Within GGA-PBEsol, Au2InAlS2Se2 (C2) is found to have a transverse acoustic velocity v_T in polycrystalline form of 1.238 km/s and a Debye temperature from elastic wave velocities of 144.8 K.